Formula & System & Method & Remark & Result \\
\hline
bare (100) surface of MgO & ordered monolayer of the alcohol C4H10O (R-OH → RO* + H*, R = butyl, H* on a surface anion), packing density 4.55 molecules/nm², 2 per supercell & optB88-vdW on rev-vdW-DF2 geometries & this kind of calculation missed its lab check; such changes were mostly too negative; protons moved, so the layer isn't quite the equation's product & change in work function on coating (the step in the vacuum level, with no band bending) 0.04 eV \\
m-zirconia & Nb replacing Zr (NbZr), charge 0, spin 1/2, about C1 symmetry, nucleus: Zr with 7 O at 2.05 to 2.28 Å, 3.43 Å from the atom with the most spin & PBEsol on HSE06 geometries & - & net spin on the atom (in its Voronoi cell) 0.014 electrons \\
amorphous InGaZnO$_{4}$ & In atom (bonded to 5 O; 3.48 Å from the defect) at interstitial H (charge -1; as a hydroxyl; nearest metals Ga at 2.6 Å, Ga at 2.7 Å, In at 2.9 Å, Ga at 3.0 Å and Ga at 3.4 Å) & r2SCAN & not checked against measurements; a learned potential made the glass; metals trap two of the electrons, and in HSE06 such forms are almost never as stable as charge +1; includes a lasting rearrangement of the glass; without the cell's charged background, about 0.2 eV higher per unit of positive charge; with the core hole its sign may differ & initial-state In 1s binding-energy shift (relative to its element's mean in the defect-free film) 0.17 eV; initial-state In 1s binding-energy shift (relative to the same atom without the defect) 0.04 eV \\
ordinary Si–O bond near the interface between the SiO$_{2}$ film and the Ge(001) surface & 1.8 Å into the amorphous SiO2 from interface 1, total charge 0, reaction: Si-O + H2 → Si-H + H-O & HISS + transition-state theory with a kT/h prefactor & one path at one site in one model; may include a change elsewhere in the stack; not checked against measurements & log10 of the zero-point-corrected forward rate per second (at 125 °C) -19.9; log10 of the zero-point-corrected forward rate per second (at 400 °C) -6.3; log10 of the zero-point-corrected reverse rate per second (at 125 °C) -3.4; log10 of the zero-point-corrected reverse rate per second (at 400 °C) 3.5 \\
theta-alumina & pair made of N replacing O and Si replacing Al (NO–SiAl), charge +1, spin 1/2, on the Al site with 4 O at a mean 1.77 Å and the O site with 3 Al at a mean 1.79 Å, about C1 symmetry, nucleus: O with 3 Al at 1.76 to 1.86 Å, 2.89 Å from the atom with the most spin & HSE06 & - & principal ¹⁷O hyperfine value (smallest in size) 1.02 MHz; principal ¹⁷O hyperfine value (middle in size) 1.05 MHz; principal ¹⁷O hyperfine value (largest in size) -10.8 MHz; core-polarization part of the isotropic ¹⁷O hyperfine coupling 3.00 MHz \\
amorphous Ga-Zn oxide (Ga:Zn = 5:1) & O atom (bonded to 3 Ga and 1 Zn; 3.53 Å from the defect) at an O vacancy (charge +2; the missing O was bonded to 2 Ga and 2 Zn; nearest metals Ga at 2.2 Å, Ga at 2.4 Å, Zn at 2.5 Å, Zn at 2.8 Å and Ga at 3.4 Å) & r2SCAN & such values missed their lab check; a learned potential made the glass & quadrupole coupling C_Q of ¹⁷O 2.34 MHz; field-gradient asymmetry η 0.22 \\
Al$_{0.75}$Sc$_{0.25}$N with dual cation substitution by Ca (8.33%) and Zr (8.33%) in the layered-hexagonal (h-BN-type) phase, layers held planar & fully relaxed, single Al$_{28}$Sc$_{12}$Zr$_{4}$Ca$_{4}$N$_{48}$ SQS & r2SCAN+rVV10 & not checked against measurements & energy relative to the wurtzite phase 80.5 meV per formula unit \\
Cl-covered monoclinic HfO$_{2}$(-111), 9.2 Cl atoms/nm² & reaction Hf(NH2)* + 3 Cl* → Hf vacancy + HfCl3(NH2)(g) at a top Hf atom (originally bonded to 4 O and 3 Cl), 1.31 nm² supercell & HSE06-D3(BJ)//r2SCAN+rVV10 & not checked against measurements; a state may be metastable; includes the strain of a crowded layer; may include a rearrangement of the surface & desorption energy of the etch product 2.54 eV \\
reaction of SiF(OH)$_{2}$(CH$_{3}$) with H$_{2}$O$_{2}$ in water to give SiF(OH)$_{2}$(OCH$_{3}$) and H$_{2}$O & undissociated species, c = 1 mol/L, pure H2O as implicit solvent only & ωB97M-V/SMD//B3LYP-D4 & checked against only a few measurements & Gibbs energy of reaction at 25 °C -320.6 kJ/mol; electronic energy of reaction -339.1 kJ/mol \\
MFM capacitor at V = 0 (film: Pca21 HfO$_{2}$ (001), both electrodes: ZrB$_{2}$ (0001) with B termination) & single-domain slab with 8 cation planes, ZrB$_{2}$ in the AlB$_{2}$ structure strained to fit it, atomically abrupt interfaces, polarization measured from the cubic fluorite structure & TASK on r2SCAN+rVV10 geometries & the same calculation in r2SCAN+rVV10 missed its lab check; includes any change in the interface's bonding & change in the electron barrier on polarization switching (pointing away from the electrode minus toward it) -1.23 eV \\
low quartz (silica) & pair made of Hf replacing Si and S replacing O (HfSi–SO), charge -1, spin 1/2, about C1 symmetry, nucleus: Si with 4 O at 1.60 to 1.62 Å, 4.89 Å from the atom with the most spin & r2SCAN on HSE06 geometries & this charge is never the stable one & net spin on the atom (in its Voronoi cell) 0.009 electrons \\
S impurity at the coincidence-matched Ru(0001)/bilayer-graphene heterointerface & one solute atom per 0.82 nm², matched at 13:16 surface cells, rotated by 13.9°, graphene strained by -1% and -1% & r2SCAN+rVV10 & the same calculation in r2SCAN missed its lab check; an idealized interface, with no sites tried inside the graphene & Rice-Wang change in the work of separation per solute atom (negative if embrittling) (solute on the Ru fracture surface) -2.17 eV; change in the work of separation per area (solute on the Ru fracture surface) -0.42 J/m² \\